Within r2SCAN, CsLa(CO3)2 (space group C2/c) is found to have a magnetic moment per atom of 0.00 Bohr magnetons per atom.

Within r2SCAN, Fe$_5$B$_6$ (space group Cmmm) is found to have a mass density of 6.60 g/cm^3, an energy relative to competing phases of 54 meV atom⁻¹, an energy of cohesion of 5.68 eV per atom and a DOS at E$_F$ of 0.47 per eV per atom.